Calculated properties

| Formula | Space group | System | Functional | Result |
|---|---|---|---|---|
| B3P2N | Cmc21 | - | MACE-MPA-0 (machine-learned potential) | longitudinal speed of sound in a polycrystal 9.657 km/s; transverse speed of sound in a polycrystal 5.497 km/s; elastic Debye temperature 837.3 K |
| Ga3P2As (010) | Cm | thickness t = 17.5 Å | r2SCAN | ionization potential 5.42 eV |